DFT results

boron nitride, N PKA, hexagonal BN structure, bonded to 3 B, 192-atom cell at 0 K, at r2SCAN+rVV10's lattice, kicked about 3° off [10-10], 57° from pointing at a bonded neighbour, on a line that passes 0.1 Å from the B atom 2.9 Å ahead; r2SCAN molecular dynamics (remark: not checked against measurements; from the kinematics of one head-on collision with a free atom); minimum xenon ion kinetic energy to reach the recoil threshold for any stable defect: 89.3 eV; minimum incident electron energy to transfer the threshold displacement energy (any surviving defect): 170 keV
gallium antimonide [F-43m], Sb PKA, T = 0 K, 144 atoms, CN = 4 (Ga), initial velocity along [-0.2 -1 -0.57], 29° off the PKA→bonded neighbor vector, impact parameter b = 1.3 Å to Ga 2.3 Å ahead; r2SCAN molecular dynamics (remark: not checked against measurements; from the kinematics of one head-on collision with a free atom); minimum xenon ion kinetic energy to reach the recoil threshold for any stable defect: 13.7 eV; minimum incident electron energy to transfer the threshold displacement energy (any surviving defect): 508 keV
silicon carbide [P63mc], C PKA, 4H polytype, PKA on one of the inequivalent sites, coordinated by 4 Si, 192-atom supercell at 0 K, recoil direction about 3° from [10-10] and 59° from the direction to a bonded neighbor, impact parameter 0.7 Å with the Si atom 3.5 Å ahead; r2SCAN molecular dynamics (remark: not checked against measurements; from the kinematics of one head-on collision with a free atom); minimum xenon ion kinetic energy to reach the recoil threshold for any stable defect: 101 eV; minimum incident electron energy to transfer the threshold displacement energy (any surviving defect): 149 keV
molybdenum disulfide, Mo PKA, 2H, bonded to 6 S, 150 atoms at 0 K, r2SCAN+rVV10 lattice, kick [-1 0.73 0.27 -0.02], 55° off bond, 0.8 Å impact parameter with the Mo atom 3.1 Å ahead; r2SCAN molecular dynamics (remark: not checked against measurements; from the kinematics of one head-on collision with a free atom); minimum xenon ion kinetic energy to reach the recoil threshold for any stable defect: 42.0 eV; minimum incident electron energy to transfer the threshold displacement energy (any surviving defect): 936 keV